DFT results

| crystal | space group | method | calculated optical absorption onset relative to Eg [eV] | direct-transition absorption onset at α = 10 × 10⁴ cm⁻¹ [eV] |
|---|---|---|---|---|
| MgSe2 | R-3m | r2SCAN shifted to the HSE06 gap | 0.17 | 1.94 |